Calculated properties

Within r2SCAN, ZrPtGe in F-43m is found to have a max. longitudinal piezo coefficient e of 0.50 C/m², a largest longitudinal piezoelectric charge coefficient of 3.1 pC/N, a highest shear-mode piezoelectric charge coefficient of 5.4 pC/N, a hydrostatic d coefficient magnitude of 0.0 pC/N, a highest longitudinal piezoelectric coefficient g of 17.8 mV m/N and a (k_t²)_max of 0.5 %.
N-type conduction in Tl2HgGeTe4 in I-42m was studied in HSE06+SOC, where its thermopower at 300 K for a doping level of 1e+18 cm⁻³ equals -370 uV/K, its thermopower at 300 K for a doping level of 1e+19 cm⁻³ equals -184 uV/K, its thermopower at 300 K for a doping level of 1e+20 cm⁻³ equals -64 uV/K and its thermopower at 300 K for a doping level of 1e+21 cm⁻³ equals -32 uV/K.
Within r2SCAN, K3(CO3)F in R-3c is found to have an εs of 6.
Within r2SCAN and r2SCAN+rVV10, Ba2GeP2 in P2_1/c is found to have an εs of 17.
HfAl4C4 in P-3m1 was studied in r2SCAN, where its average self-force constant of Hf equals 246 N/m, its average self-force constant of Al equals 258 N/m and its average self-force constant of C equals 273 N/m.
epsilon-Ag2V4O11 in C2/m was studied in r2SCAN+SOC (remark: The undoped crystal's own electrons and holes change the coefficient by 10 μV/K or more up to 10¹⁸ per cm³ at 600 K and up to 10²⁰ at 900 K, and the second set's often at heavier doping and lower temperature too. Those values, of which some even have their sign reversed, hang on the gap, and on giving electrons and holes the same relaxation time. r2SCAN usually makes a gap too narrow. HSE06 gives these bands a gap of 1.87 eV), where its relaxation-time-normalized electrical conductivity of the undoped crystal at 600 K equals 0.0067 ×10¹⁸ per Ω m s and its relaxation-time-normalized electrical conductivity of the undoped crystal at 900 K equals 0.12 ×10¹⁸ per Ω m s.
SrSi2O5 in Cmce was studied in r2SCAN, where its average linear thermal expansion coefficient at 100 K equals 5.1 10⁻⁶/K, its average linear thermal expansion coefficient at 200 K equals 8.1 10⁻⁶/K, its average linear thermal expansion coefficient at 300 K equals 9.6 10⁻⁶/K, its average linear thermal expansion coefficient at 400 K equals 10.5 10⁻⁶/K, its average linear thermal expansion coefficient at 500 K equals 11.0 10⁻⁶/K and its average linear thermal expansion coefficient at 700 K equals 11.5 10⁻⁶/K.
D022 TaAl3 was studied in HSE06+SOC, where its intrinsic carrier concentration at 300 K equals 3.1e+20 cm^-3, its intrinsic carrier concentration at 600 K equals 3.8e+20 cm^-3 and its intrinsic carrier concentration at 900 K equals 4.6e+20 cm^-3.
N-type conduction in Cs2NaYCl6 in Fm-3m was studied in HSE06+SOC, where its thermopower at 300 K for a doping level of 1e+18 cm⁻³ equals -646 uV/K, its thermopower at 300 K for a doping level of 1e+19 cm⁻³ equals -449 uV/K, its thermopower at 300 K for a doping level of 1e+20 cm⁻³ equals -259 uV/K and its thermopower at 300 K for a doping level of 1e+21 cm⁻³ equals -105 uV/K.
Sr3Ag2 in R-3 was studied in r2SCAN, where its free-carrier plasma frequency equals 2.5 eV, its rms Fermi velocity equals 0.37 ×10⁶ m/s, its total density of states at EF (spin up + spin down) equals 0.60 per eV per atom, its Eliashberg coupling constant λ equals 0.22, its electron–phonon transport coupling constant λtr equals 0.22 and its λtr-weighted median phonon energy equals 7.3 meV.
Within r2SCAN+U, Sr6Co5O15 in C2 (calculated at 600 K) is found to have a κL ∥ a (within one 100 nm grain) of 2.4 W/(m·K), a b-axis κph within one 100 nm crystallite of 1.1 W/(m·K) and a κL along c in a single 100 nm grain of 1.8 W/(m·K).
Ag5BiF8 in I-4 was studied in r2SCAN, where its powder d_eff equals 0.97 pm/V, its largest second-harmonic generation d coefficient for all-parallel polarisations equals 1.33 pm/V and its Miller's rule coefficient Δ equals 0.043 pm/V.
Within r2SCAN+rVV10, In2AlSb3 in I-4m2 is found to have an In RMS displacement per axis at 298 K of 0.122 Å, an Al RMS displacement per axis at 298 K of 0.112 Å and a Sb RMS displacement per axis at 298 K of 0.110 Å.
monoclinic BaCO3 was studied in r2SCAN, where its rms displacement of Ba along the a axis at 298 K equals 0.098 Å, its root-mean-square displacement of barium atoms along b at 298 K equals 0.095 Å, its u_rms of Ba along c at 298 K equals 0.104 Å, its rms displacement of C along the a axis at 298 K equals 0.101 Å, its root-mean-square displacement of carbon atoms along b at 298 K equals 0.097 Å and its u_rms of C along c at 298 K equals 0.109 Å.
beta-TeI (calculated at 600 K) was studied in r2SCAN+rVV10, where its 50% quantile of the κL-weighted phonon frequency distribution equals 31 1/cm and its 90% quantile of the κL-weighted phonon frequency distribution equals 127 1/cm.
Within r2SCAN, CrAu4 in I4/m (calculated at 300 K) is found to have a third-order anharmonic force in classically sampled thermal configurations as a percent of the harmonic force of 22, a percent 4-phonon contribution to τ⁻¹ of heat-carrying phonons of 13 and a Wigner coherence term as a percentage of total κL of 8.
Within r2SCAN, Cs2KAl3F12 in R-3m is found to have a pressure dependence ∂νi/∂P of the highest-frequency vibration of 5.7 cm-1/GPa, a mode gamma of the highest-energy phonon of 0.36, a smallest Gruneisen parameter of phonon modes at 50 cm-1 and above of 0.08 and an incompressibility of 44 GPa.
Ti4CO in I4_1md was studied in r2SCAN, where its ħω_p,a equals 2.3 eV and its ħω_p,c equals 3.4 eV.
Sr3YIrO6 in R-3c (calculated at 600 K) was studied in r2SCAN, where its median heat-carrier MFP equals 11 nm, its median group speed of heat-conducting phonon modes equals 2.9 km/s and its median lifetime of heat-carrying phonons equals 3.2 ps.
Within r2SCAN, YbCu4Al8 in I4/mmm is found to have a highest phonon frequency ω_max of 393 1/cm, a first moment of the normalized phonon density of states of 217 1/cm, a Debye temperature from the mean phonon frequency of 417 K, a largest phonon band gap of 19 1/cm, a phonon zero-point energy EZP of 40.4 meV/atom and a specific heat at constant volume at 298 K of 0.455 J/g·K.
Within r2SCAN+rVV10, Zn4(P2S6)3 in C2/m (calculated at 300 K) is found to have a median heat-carrier MFP of 40 nm, a median group speed of heat-conducting phonon modes of 2.0 km/s and a median lifetime of heat-carrying phonons of 14 ps.
Within r2SCAN, Cd4ZnS5 in R3m (remark: signs depend on the cell's orientation) is found to have a linear electrooptic coefficient r33 (ionic term) of -1.08 pm/V, a linear electrooptic coefficient r22 (ionic term) of 0.97 pm/V, a linear electrooptic coefficient r51 (ionic term) of 0.68 pm/V and a linear electrooptic coefficient r13 (ionic term) of 0.48 pm/V.
Ta5Ga3 in I4/mcm was studied in r2SCAN, where its Ta RMS displacement per axis at 298 K equals 0.062 Å and its Ga RMS displacement per axis at 298 K equals 0.068 Å.
Within r2SCAN, Ga5P3Te2S in Pmm2 is found to have a max. EO coefficient rij of 3.18 pm/V, a maximum electro-optic figure of merit n³r of 87.6 pm/V and a maximum n³r/ε with ε along the applied field of 7.14 pm/V.